{"formula": "SrZnSi", "sg": "P63/mmc, No. 194", "xc": "DFT (r2SCAN)", "lowest intraband plasma frequency over all polarization directions [eV]": 0.94, "ωp (maximum over directions) [eV]": 2.06, "rms Fermi velocity [10⁵ m/s]": 3.98, "resistivity–mean free path product [10⁻¹⁶ Ω m²]": 72.4, "ρ0λ along the optimal transport axis [10⁻¹⁶ Ω m²]": 55.7, "resistivity scaling figure of merit ρ0 × λ (worst axis) [10⁻¹⁶ Ω m²]": 179.2}